Computed values

HSE06 hybrid DFT predicts that defect complex of an oxygen vacancy and an added sulfur atom near the a-Al2O3/a-In3GaZn2O8 heterointerface (0.4 Å from interface 1 on the amorphous In3GaZn2O8 side) (remark: one site in one model; the passivant doesn't stay bonded at the defect) has a spin-only total magnetic moment of the supercell, charge state +3 of 1 μ_B, a shortest bond length of the S atom, to O, charge state +3 of 1.622 angstrom, an IAO charge on the sulfur atom (q = +3) of 0.40 e and a Hirshfeld spin moment of the S atom carrying the most spin, charge state +3 of 0.65 μ_B.

ωB97M-V//r2SCAN+rVV10 gives HfI4 adsorbed on a full inhibitor layer of acetic acid (bound by AcOH + OH* → C2H3O2* + H2O; 6.7 per nm²) on OH-terminated amorphous HfO2 (6.7 OH nm⁻²) (1.19 nm² supercell) (remark: not checked against measurements; one patch of a glass that a learned potential made) a ΔE_ads for the molecularly adsorbed state (negative = stable) of -1.87 eV.

r2SCAN+rVV10 with HSE06 band edges gives Mg on As's site in monoclinic As2Se3 in P21/c (on the 4e site with 3 Se neighbours at a mean 2.42 Å) (remark: a charge may not be stable; a further charge may be stable; this method missed its lab check) a maximum stable charge state of 3 e.

one-shot HSE06 on r2SCAN+rVV10 orbitals and geometries predicts that a free-standing brookite TiO2(001) slab with 10 cation layers (9.2 x 5.4 x 5.1 Å reference cell for hkl, uncovered surfaces) (remark: this method missed its lab check; the k-mesh can miss a band edge) has an ionization energy from the bulk VBM averaged over both surfaces of 8.17 eV.

HISS predicts that a-In-Zn-O (In:Zn = 1:1) containing an O_i defect (at a site where it rests at charge 0 as a peroxide ion, with O bonded to Zn at 2.04 Å, In at 2.21 Å, Zn at 2.27 Å, and O bonded to Zn at 2.07 Å, In at 2.17 Å, Zn at 2.28 Å) (remark: a learned potential made the glass; not checked against measurements, and a related check on crystals missed; a single hole may be bound too weakly; one site in one model) has an effective U of the defect of -0.30 eV.

HSE06 on r2SCAN geometries gives an O atom (bonded to 1 In, 1 Ga and 2 Zn; 3.42 Å from the defect) at an O vacancy (charge +2; the missing O was bonded to 2 Ga and 1 Zn; nearest metals Ga at 1.8 Å, Zn at 2.0 Å, Ga at 2.1 Å, Ga at 3.3 Å and Ga at 3.7 Å) in low-density non-crystalline InGaZnO4 (mass density 5.53 g/cm³) (remark: such values missed their lab check; a learned potential made the glass; the sign means little, as η is near 1) a NQCC C_Q for ¹⁷O of 2.76 MHz.

rev-vdW-DF2 gives an ordered monolayer of the phosphonic acid C6H6F9O3P (R-PO(OH)2 → RPO3H* + ½ H2, R = 1H,1H,2H,2H-perfluorohexyl) on clean W(110) single-crystal surface (surface density 2.36 molecules per nm², 1 in each cell) (remark: this kind of calculation missed its lab check; such tilts were far too large) an inclination of the molecular tails to the surface normal of 65 °.

transition-state theory on HSE06-D3(BJ)//r2SCAN+rVV10 predicts that the reaction O-H* + HfCp(NMe2)3 → O-Hf(C5H5)(NMe2)2* + HNMe2 (HfCp(NMe2)3 = (cyclopentadienyl)tris(dimethylamido)hafnium) at a full inhibitor layer of 1,2,4-triazole (bound by triazole + OH* → C2H2N3* + H2O; 3.4 per nm²) on OH-terminated amorphous SiO2 (4.1 OH nm⁻²) (at a gas pressure of 10 Pa, in a 1.45 nm² simulation cell) (remark: not checked against measurements; a spectator ligand has slipped on or left its metal; from a constrained structure, not a true saddle; one patch of a glass that a learned potential made; the slab has a lower form; with estimated vibrations) has a log10 of the net rate per site in s⁻¹ at 150 °C, for this reaction in the absence of competing ones of -18.0, a log10 of the net rate per site in s⁻¹ at 250 °C, for this reaction in the absence of competing ones of -15.5 and a log10 of the net rate per site in s⁻¹ at 350 °C, for this reaction in the absence of competing ones of -13.8.

ωB97M-V//ωB97X-D3(BJ) gives the unimolecular decomposition of the isolated Nb(NH2)2 cation to Nb(NH2) + NH2⁺ (remark: not checked against measurements) a dissociation energy (T = 0 K) of 8.79 eV.

r2SCAN meta-GGA gives a-In-Ga-O (In:Ga = 1:5) containing an H_i defect (remark: a learned potential made the glass; not checked against measurements; leaves out levels buried in the valence band; some of its traps are shallow in r2SCAN, and may ionise in a larger cell) a standard deviation over sites of the filled Kohn-Sham defect level (charge -1, as a hydroxyl beside two trapped electrons) of 0.29 eV.

PBEsol + Landauer transport gives the Si-terminated fluorite CoSi2(111) / CsCl-type RhAl(110) junction (listed from the bottom up, strained by up to 2%, each crystal's close-packed rows turned from the last one's by 9°) (remark: the same calculation in r2SCAN missed its lab check on sharp joins of pure metals; an idealized interface) a Sharvin-corrected specific resistance of 3.73 fΩ m², a mean probability of reflection for electrons arriving from the underlying CoSi2 of 77.9 %, a mean electron reflection probability for incidence from the upper RhAl of 58.0 % and a ballistic Landauer conductance per unit area of 0.1819 ×10¹⁵ S/m².

r2SCAN+rVV10 predicts that one NO molecule in amorphous silicon oxycarbide with 9% C and no H (modelled as Si42C10O64) (at one cell's bottleneck, in a ring of 7 Si and 7 O atoms, centred 2.29 Å from the nearest atom of the undisturbed glass, closest contact O to O 2.50 Å) (remark: the glass is a bond-switching model; the search can miss sites where the gas takes an electron or reacts; the barrier is only a lower bound for its path) has a length of the diffusive jump over the energy barrier of 2.9 angstrom, a net displacement of the most displaced host atom in the barrier-crossing event of 0.2 angstrom, an energy barrier for that single jump from its higher-energy side at coarser settings of 0.02 eV and a diffusion barrier of that individual hop from its more stable site, with coarser settings of 0.73 eV.